Calculated properties

PBEsol on r²SCAN geometries gives vanadium substituting for Al in Ta2AlC (#194) (remark: not checked against measurements) a solution energy (against bulk V and bulk Al) of 1.16 eV.

DD-PBE0 on HSE06 geometries predicts that the Cu_Zn-Sn_Zn complex in wurtzite zinc oxide (#186) (charge +2, spin 1/2, about C1 symmetry, nucleus: Zn with 4 O at 1.93 to 2.06 Å, 3.32 Å from the atom with the most spin) (remark: the isotropic part lacks core polarization) has an isotropic ⁶⁷Zn hyperfine coupling a of -1.75 MHz and an axial ⁶⁷Zn hyperfine coupling b (A∥ = a + 2b) of 0.33 MHz.

optB86b-vdW on r²SCAN geometries predicts that Cr_Rh in rhodium aluminide (RhAl) (#221) (remark: not checked against measurements) has a solution energy (against bulk Cr and bulk Rh) of 2.33 eV.

r2SCAN predicts that the As_Si-S_O complex in α-quartz silica (in its lowest form at each charge) (remark: not checked against measurements) has a relaxation volume (charge 0) of 28.9 Å³.

RPBE ΔSCF on r²SCAN+rVV10 geometries predicts that an N atom (bonded to 2 C and Hf, and to Al of the surface) of intact adsorbed HfCp(NMe2)3 on bare Al(111) (coverage 0.91 per nm²) (remark: not checked against measurements; the hole is probably overscreened in this small cell) has a core-level N 1s binding-energy shift (relative to N bonded to 2 C and Hf in gaseous HfCp(NMe2)3, a mean over 3 such atoms, after adding the adsorbate-free surface's work function) of 0.49 eV.

r²SCAN+rVV10 on rev-vdW-DF2 geometries gives an ordered monolayer of the phosphonic acid C6H6F9O3P (R-PO(OH)2 → RPO3H* + H*, R = 1H,1H,2H,2H-perfluorohexyl, H* on a surface anion) on clean AlN(10-10) surface (3.24 molecules per nm², 1 per cell) (remark: not checked against measurements; protons moved, so the layer isn't quite the equation's product) a reaction energy per molecule (from the uncoated surface and the gas, negative if favourable) of -7.48 eV.

r²SCAN-D4/SMD//B3LYP-D4 gives the Ga-O bond cleavage of cluster Ga(OH)2(H2O)-OGa(OH)2(H2O) (modelling Ga2O3) by aqueous oxalic acid (3 further explicit waters, etchant at 1 mol/L, a path on which the metal first binds the new group) (remark: this method missed its lab check; includes the metal's uptake of water; the metal may hold too few waters; forms with a further bridge, which can be much lower, were left out) a Gibbs energy of the reactant complex relative to the separated reactants (25 °C) of -38.1 kJ/mol, a Gibbs energy of the first transition state relative to the separated reactants (Ga-O forms, 25 °C) of -30.0 kJ/mol, a Gibbs energy of the first intermediate relative to the separated reactants (with the bond whole and a new group other than water on the metal, 25 °C) of -54.8 kJ/mol and a Gibbs energy of the product complex relative to the separated reactants (25 °C) of -79.3 kJ/mol.

HSE06 gives the C_Ge-Ga_Ge complex in diamond-cubic germanium (at the measured lattice, charge -1, C3v symmetry) a mean distance from C to 3 Ge neighbours (for the defect's C, 64-site cell, one k-point) of 2.078 Å.

r²SCAN with HSE06 band edges predicts that B_i in silicon carbodiimide nitride (Si2CN4) (#41) (remark: a lower state may be missing; a further charge may be stable) has a highest stable charge of 1 e.

G0W0@ωB97X-D3(BJ)//ωB97X-D3(BJ) gives gaseous RuCl2(OH) (name: dichloro(hydroxo)ruthenium) (remark: not checked against measurements; a ground state's spin is unsure) a binding energy of occupied level 13 (counted from the highest, with levels of like energy grouped) of 13.5 eV, a binding energy of occupied level 14 (counted from the highest, with levels of like energy grouped) of 14.1 eV, a binding energy of occupied level 15 (counted from the highest, with levels of like energy grouped) of 14.3 eV, a binding energy of occupied level 16 (counted from the highest, with levels of like energy grouped) of 14.6 eV, a binding energy of occupied level 17 (counted from the highest, with levels of like energy grouped) of 15.2 eV and a binding energy of occupied level 18 (counted from the highest, with levels of like energy grouped) of 17.6 eV.

HSE06 gives Ni_Y in cubic yttrium oxide (charge -2, spin 1/2, on the Y site with 6 O at a mean 2.28 Å, about C1 symmetry, nucleus: Y with 6 O at 2.21 to 2.35 Å, 3.21 Å from the atom with the most spin) (remark: hardly checked against measurements for such a metal; the isotropic part lacks core polarization) a principal ⁸⁹Y hyperfine value (smallest in size) of 2.32 MHz, a principal ⁸⁹Y hyperfine value (middle in size) of 2.39 MHz and a principal ⁸⁹Y hyperfine value (largest in size) of 3.34 MHz.

rev-vdW-DF2 gives an ordered monolayer of the thiol C6HF5S (R-SH → RS* + H*, R = pentafluorophenyl, H* on a surface anion) on bare rutile TiO2(110) (3.49 molecules per nm², 2 per cell) (remark: not checked against measurements; sensitive to the slab's thickness; not every molecule is bonded to the surface; protons moved, so the layer isn't quite the equation's product) a reaction energy per molecule (from the uncoated surface and the gas, negative if favourable) of -1.00 eV and a reaction energy per area (from the uncoated surface and the gas, negative if favourable) of -3.5 eV/nm².

r2SCAN gives sulfur on the carbon sublattice at a threading edge dislocation with b = 1/3⟨11-20⟩ in silicon carbide (SiC) (#186) (4H polytype, Burgers vector 1/3⟨11-20⟩, line along [0001], glide plane (1-100), lowest core structure found, one defect per 10.1 Å of line) (remark: this method missed its lab check in Si; may not be converged with the cell's size; a better reconstructed core would probably bind less) a binding energy to the dislocation (positive if they attract, Fermi level at mid-gap, charge 0 at the core and +2 in the bulk) of 4.49 eV, a binding energy to the dislocation (positive if they attract, charge +2) of 3.27 eV, a binding energy to the dislocation (positive if they attract, charge +1) of 4.97 eV and a binding energy to the dislocation (positive if they attract, charge 0) of 6.37 eV.

ωB97M-V//r²SCAN+rVV10 gives the reaction Hf* + 4 F* + 2 Ga(NMe2)3(g) → Hf vacancy + HfF2(NMe2)2(g) + 2 GaF(NMe2)2(g) at a top Hf atom (originally bonded to 6 F; already out on the surface, 6.3 Å from its lattice site) on HfO2(-111) (monoclinic, fluorinated surface, 18.3 F/nm²) (in a rebuilt form of the surface, 1.31 nm² cell) (remark: r2SCAN+rVV10 missed its lab check on which materials etch; the surface has many rebuilt forms, and lower ones may exist; the surface is metastable, as it has a lower form) an overall reaction energy per atom removed of 3.44 eV.

r²SCAN ΔSCF on HSE06 geometries predicts that an O atom (bonded to 2 Si at 1.60 to 1.63 Å with an angle of 133°; 3.3 Å from the defect's centre; 1.3 Å into the amorphous SiO2 from the interface) at a Ge dangling bond (backed by three Si) (charge 0; spin moment 1 μB; 0.6 Å into the Si0.75Ge0.25 from the interface) in a stack of relaxed Si0.75Ge0.25(001) capped with SiO2 (remark: atoms' shifts narrowly missed their lab check; one small model of the interface; the alloy is an ordered stand-in; the mean of any spin-split line) has a core-level O 1s binding-energy shift (relative to the same atom without the defect) of -0.05 eV.

PBEsol on rescaled r²SCAN geometries gives I_i in molybdenum (Mo) (#229) (under 1 bar each of HI and H2, if no compound forms) (remark: not checked against measurements; the small cell strains the interstitial, raising its energy) a log10 of the solubility in I atoms per host atom (100 °C) of -145.6, a log10 of the solubility in I atoms per host atom (400 °C) of -82.8 and a log10 of the solubility in I atoms per host atom (800 °C) of -53.6.